formula  case  functional  remark  change in Griffith work of interfacial separation per solute atom (Rice-Wang, negative if embrittling), solute kept at the site where cleavage finds it [eV]
Cl solute at the Σ5(310)[001] STGB in bcc Mo  solute concentration at the boundary of 1 atom/0.78 nm²  RPBE  only its sign in r2SCAN was checked against measurements  -4.47